DFT results

crystal & symmetry & case & method & remark & surface energy per unit area [J/m^2] & experiment \\
\hline
baddeleyite TiO$_2$ (0 0 1) surface & - & 10.0 Å film & DFT-PBE & - & 0.51 & TiO2 (rutile, P42/mnm): mean surface energy 2.2 J/m² (surface enthalpy) \\
Li$_2$F (11$\bar{2}$0) surface & P$\bar{3}$m1 & 4.3 Å film & RPBE & doubtful: it includes the strain energy of another functional's geometry & 0.39 & - \\
SnSiO$_4$ (0 0 1) surface & P$\bar{4}$2$_1$m & 11.9 Å film & PET-MAD-S 1.6 (machine-learned potential) & - & 2.66 & - \\
TaNb$_2$C$_3$ (10$\bar{1}$0) surface & P$\bar{3}$m1 & 11.0 Å film & DFT (LDA) & doubtful: it includes the strain energy of another functional's geometry & 3.65 & - \\
GaAlNAs (11$\bar{2}$0) surface & P3m1 & 3.6 Å film & PW91 & doubtful: it includes the strain energy of another functional's geometry & 0.16 & - \\
In$_2$O$_3$ (1 0 0) surface & Pbcn & 4.0 Å film & DFT-PBEsol & - & 1.22 & - \\
InGaNAs (11$\bar{2}$0) surface & R3m & 3.8 Å film & DFT (LDA) & - & 0.68 & - \\
CoNi$_3$ (0001) surface & P6$_3$/mmc & 6.0 Å film & WC & doubtful: it includes the strain energy of another functional's geometry & 2.25 & - \\